Simulation summary

With DFT (PBEsol), we obtain for AlNi2Cu3 (space group P6/mmm) a density of states within about 0.2 eV of the Fermi level of 0.477 states/eV per atom, a shear modulus (Hill average) of 61.79 GPa, a Young's modulus (Hill average) of 164.3 GPa, an elastic constant C11 of 253.4 GPa, an elastic constant C12 of 144.2 GPa and an elastic constant C13 of 85.91 GPa.
Calculations on Al2CS (space group P-4m2) with M11 yield a calculated band gap of 5.82 eV.
With HSE06 hybrid DFT, we obtain for Nb2Ag (space group Fmmm) (remark: without LO-TO splitting) a top optical phonon of 233 cm⁻¹.
With r2SCAN meta-GGA, we obtain for VMo5 (space group Cmmm) a volume of 15.2 Å³ per atom.
Calculations on TiF (space group R-3m) (at 1.5 GPa) with rVV10 yield a density of states within about 0.2 eV of the Fermi level of 0.358 states/eV per atom and a mean Fermi velocity of 1.520 10⁵ m/s.
Calculations on Cs2KZrOCl5 (space group I4mm) with DFT (PBEsol) (remark: doubtful) yield a mean electron mass of 1.90 electron masses.
Calculations on La4Sc (space group R-3m) (at 2 GPa) with OFR2 yield a volume of 30.7 Å³ per atom.
With r2SCAN meta-GGA, we obtain for Ba4La2AlInO2 (space group I4/mmm) (remark: without LO-TO splitting) a top optical phonon of 309 cm⁻¹.
Calculations on PtPd3 (space group I4/mmm) with RPA@r2SCAN yield an energy relative to the Pm-3m structure of 4.13 meV/atom.
With DFT (PBEsol), we obtain for BaSr2As2 (space group P-3m1) a density of 4.392 g/cm³, a mean distance to the nearest neighbour of 3.145 Å, a lattice constant a of 5.094 Å, a lattice constant c of 7.778 Å and a mean distance from the As site to its 8 nearest neighbours of 3.424 Å.
With DFT (PBEsol), we obtain for Mg2Sn2GeO8 (space group C2) a transverse speed of sound in a polycrystal of 3.223 km/s and an elastic Debye temperature of 471.8 K.
With MACE-MPA-0 (machine-learned potential), we obtain for Sc2RhNi (space group P4/mmm) an elastic constant C44 of 43.66 GPa, a Poisson's ratio (Hill average) of 0.326, a longitudinal speed of sound in a polycrystal of 5.435 km/s, a transverse speed of sound in a polycrystal of 2.764 km/s and an elastic Debye temperature of 363.1 K.
With HISS+SOC, we obtain for Na2ZnSnTe4 (space group I-4) a calculated smallest direct gap of 2.154 eV and a hole mass (harmonic mean over directions) of 0.397 m_e.
Calculations on Na4RaP2 (space group R-3m) with r2SCAN meta-GGA (remark: without LO-TO splitting) yield a top optical phonon of 242 cm⁻¹.
Calculations on In3Ga2As4Sb (space group R3m) with optPBE-vdW (remark: without LO-TO splitting) yield a top optical phonon of 238 cm⁻¹.
Calculations on 2H-CuAlO2 (space group P63/mmc) (-1.5% uniaxial strain along [1-100]) with DFT (PBEsol) yield a lowest optical phonon at the zone centre (negative if imaginary) of 74.86 cm⁻¹, a mean lattice thermal conductivity at 300 K of 65.09 W/(m K), a lattice thermal conductivity across the c axis at 300 K of 58.05 W/(m K), a lattice thermal conductivity along the c axis at 300 K of 79.18 W/(m K) and a mean lattice thermal conductivity at 300 K with a single isotope of each element of 66.05 W/(m K). Measurements on unstrained CuAlO2 (delafossite, R-3m) find a thermal conductivity of 3.5 W/(m K) (298 K) and a thermal conductivity of 3.5 W/(m K) (298 K, bulk material).
Calculations on Ga4In2PSb5 (space group P3m1) (-2.4% biaxial strain in the (11-20) plane) with DFT (PBEsol) yield an energy relative to the unstrained cell of 10.56 meV/atom and a mean in-plane stress, positive in tension of -2.493 GPa.
With DFT (PBEsol), we obtain for beta-Sn (+1.6% biaxial strain in the (100) plane) a lowest optical phonon at the zone centre (negative if imaginary) of 41.33 cm⁻¹.
With DFT (PBEsol), we obtain for CdGePSb (space group I2_12_12_1) (on the lattice of CdGePAs) (remark: without LO-TO splitting) a top optical phonon of 386 cm⁻¹.
With MACE-MPA-0 (machine-learned potential), we obtain for SrGa2O4 (space group P21) a shear modulus (Hill average) of 34.51 GPa, a Young's modulus (Hill average) of 86.64 GPa, a Poisson's ratio (Hill average) of 0.255, a longitudinal speed of sound in a polycrystal of 4.811 km/s, a transverse speed of sound in a polycrystal of 2.759 km/s and an elastic Debye temperature of 368.1 K.
Calculations on Mo2IrSi3 (space group P4/mmm) with HSE03 yield a lowest optical phonon at the zone centre (negative if imaginary) of 37.18 cm⁻¹.
Calculations on Cu2Si (space group P-62m) with r2SCAN meta-GGA yield a density of states within about 0.2 eV of the Fermi level of 0.209 states/eV per atom.
Calculations on body-centered cubic V (-1.5% uniaxial strain along [111]) with HSE06 hybrid DFT yield a calculated band gap of 0.00 eV. As measured, unstrained V (Im-3m) has a band gap of 0 eV (a metal, no gap).
With r2SCAN+D3(BJ), we obtain for TiN2O6F2 (space group P-3) (remark: without LO-TO splitting) a top optical phonon of 1045 cm⁻¹.
Calculations on D03 Fe3Ge (+1% biaxial strain in the (110) plane) with MACE-MPA-0 (machine-learned potential) yield an energy relative to the unstrained cell of 2.454 meV/atom and a mean in-plane stress, positive in tension of 3.205 GPa.
With WC, we obtain for Zr2Pd2Ag2InAl (space group P-4m2) a density of states within about 0.2 eV of the Fermi level of 0.426 states/eV per atom.
Calculations on Ga3PSb2 (space group P3m1) with mBEEF yield a density of states within about 0.2 eV of the Fermi level of 0.028 states/eV per atom.
With DFT (PBEsol), we obtain for Ta4CP2N (space group P-3m1) (remark: without LO-TO splitting) a top optical phonon of 650 cm⁻¹.
With r2SCAN meta-GGA, we obtain for HfZrV2Ge2 (space group I4mm) a calculated band gap of 0.00 eV.
With LDA+U, we obtain for BaSrIr4Ge4 (space group Cmmm) a density of states within about 0.2 eV of the Fermi level of 0.283 states/eV per atom.
With DFT (PBEsol), we obtain for MoGeSi (space group C2/m) a longitudinal speed of sound in a polycrystal of 7.403 km/s, a transverse speed of sound in a polycrystal of 4.670 km/s and an elastic Debye temperature of 634.3 K.
With vdW-DF3-opt2, we obtain for K2Ag2Cd2Se3S (space group P1) (remark: doubtful: it includes the strain energy of another functional's geometry) an energy of formation of -0.65 eV per atom.